DFT results

We ran r2SCAN on an In atom (neighbours O at 2.05, 2.06, 2.13, 2.24 and 2.25 Å; nearest metal In at 3.10 Å; 3.58 Å from the defect) at an O vacancy (charge +2; the missing O was bonded to 2 In and 1 Ga; nearest metals Ga at 1.3 Å, In at 2.4 Å, In at 2.5 Å, Zn at 2.9 Å and In at 3.3 Å) in a-InGaZnO (In:Ga:Zn = 10:1:1) (remark: not checked against measurements; a learned potential made the glass; includes a lasting rearrangement of the glass; without the cell's charged background, about 0.2 eV higher per unit of positive charge; with the core hole its sign may differ) and found that its initial-state In 1s core-level shift (CLS) from the mean In binding energy in the defect-free film is -0.20 eV and its In 1s BE shift (initial state only, same atom, defective minus pristine) is -0.35 eV. When a substitutional Ge impurity at the Ga site neighboring a substitutional Mn impurity at the Ga site (Ge<sub>Ga</sub>–Mn<sub>Ga</sub>) in wurtzite GaN (P6<sub>3</sub>mc) (charge +1, spin 2, about C1 symmetry, nucleus: Mn with 4 N at 1.92 to 2.08 Å, part of the defect and with the most spin) is calculated with PBEsol on HSE06 geometries (remark: not checked against measurements), the ⁵⁵Mn quadrupole coupling constant C<sub>Q</sub> is 81.1 MHz. When F on O's site next to S on O's site in alpha-quartz SiO2 (P3221) (charge 0, spin 1/2, about C1 symmetry, nucleus: F with 1 Si at 1.58 Å, part of the defect, 2.88 Å from the atom with the most spin) is calculated with r²SCAN on HSE06 geometries (remark: this charge is never the stable one; in a test radical the isotropic part was over 25% off the all-electron value), the isotropic ¹⁹F hyperfine coupling constant is -2.37 MHz and the anisotropic hf coupling A<sub>aniso</sub> of ¹⁹F (A∥ = A<sub>iso</sub> + 2A_aniso) is 1.17 MHz. When isolated Ag_ad on Ru(0001) (biaxial tension, ε = 1.5%) is calculated with RPBE (remark: not checked against measurements), the lowest-barrier direction's hop activation energy is 0.058 eV. We ran HSE06 on a substitutional Gd impurity at the As site (Gd<sub>As</sub>) in As<sub>2</sub>Se<sub>3</sub> (C2/m) (4i Wyckoff site, 6 Se neighbours, mean distance 2.68 Å) (remark: this charge state isn't settled) and found that its Gd–Se nearest-neighbour bond length for charge 0 is 2.83 Å, its Gd off-site displacement, q = 0 is 0.21 Å, its Gd–Se nearest-neighbour bond length for charge -2 is 2.83 Å and its Gd off-site displacement, q = -2 is 0.30 Å. When a substitutional Si impurity at the In site neighboring an In vacancy defect (Si<sub>In</sub>–Vac<sub>In</sub>) in zinc blende InP (charge -1, C1 symmetry, local vibrational mode: the 3rd highest of 7) is calculated with r2SCAN (remark: a nearby empty level may soften the modes too much), the ²⁸Si→³⁰Si isotope shift of the harmonic frequency for the defect's Si atom is -7.4 cm⁻¹. We ran r²SCAN+rVV10 on the reaction In(CH3)2* → InCH3* + CH3(g) (desorption of a radical) at a surface As atom on otherwise clean InAs(110) surface (surface cell area 1.57 nm²) (remark: not checked against measurements; includes a rearrangement of the surface) and found that its desorption reaction energy is 2.23 eV. When an oxygen divacancy (Vac<sub>O</sub>–Vac<sub>O</sub>) in monoclinic Ga<sub>2</sub>O<sub>3</sub> (charge +1, spin 1/2, on the O site with 3 Ga at a mean 1.91 Å and the O site with 3 Ga at a mean 1.87 Å, about C1 symmetry, nucleus: O with 3 Ga at 1.85 to 1.95 Å, 1.9 Å from the atom with the most spin) is calculated with HSE06 (remark: this charge is never the stable one), the isotropic ¹⁷O hyperfine constant A<sub>iso</sub> is -22.8 MHz, the anisotropic part b of the ¹⁷O hyperfine interaction (A∥ = a<sub>iso</sub> + 2b) is -6.11 MHz, the e²qQ/h for ¹⁷O is 6.88 MHz, the asymmetry of the EFG tensor is 0.12, the net unpaired spin inside the atomic Voronoi polyhedron is 0.038 electrons and the local s-channel spin population (PAW-sphere projection) is 0.003 electrons. We ran HSE06 on an interstitial H atom (H<sub>i</sub>) in cuprite Cu<sub>2</sub>O (total spin moment of 0 μB in the +1 charge state and 1 μB in the 0 charge state, with a metastable structure in the 0 charge state) (remark: from an extrapolated curve; such values missed their lab check) and found that its energy released on relaxing charge state 0 from the equilibrium geometry of charge state +1 to its own is 0.76 eV. We ran rev-vdW-DF2 on the reaction CCHCC(O)CH2CH2CC* → CH2C(O)CCHC* + CH2CC* on Ir(100) and found that its d(C–C) at the saddle point for the bond being cleaved is 2.55 Å, its ν<sub>imag</sub> of the transition state (magnitude, slab frozen) is 228 cm⁻¹, its q<sub>ads</sub>(TS), net Bader charge is -1.21 e and its E<sub>ZPE</sub>(TS) − E<sub>ZPE</sub>(IS) is -0.11 eV. When 2H-MoSe<sub>2</sub> (P63/mmc) with a substitutional Te_Se density of 6.7×10²⁰ cm⁻³ (2.08% of the Se sublattice) (layered bulk, periodic dopants (q = 0), undoped r2SCAN+rVV10 cell, w/o SOC) is calculated with HSE06 on r²SCAN+rVV10 geometries (remark: not checked against measurements), the CB velocity ratio (doped/undoped, corrected for zone folding, at the E<sub>F</sub> expected for 1 e⁻ per dopant) is 1.02, the unfolded CB spectral weight at E<sub>F</sub> assuming 1 e⁻ per dopant is 99 %, the tellurium admixture in the conduction band at the level reached if each dopant gave one electron is 1.1 % and the projected weight of the undoped conduction band on the atom to be replaced, at the level one electron per dopant would reach is 0.5 %. When dissolved Pt in MoN (Pnma) (element-rich limits at μ<sub>i</sub> = μ<sub>i</sub>(pure element) or where a vacancy formation energy reaches zero, other compounds neglected) is calculated with RPBE on r²SCAN geometries (remark: not checked against measurements; the perfect host can distort, which makes this less sure; this route is in doubt), the equilibrium E<sub>a</sub> for interstitial diffusion from the ground-state site, Mo-rich is 6.44 eV and the equilibrium E<sub>a</sub> for interstitial diffusion from the ground-state site, N-rich is 6.88 eV.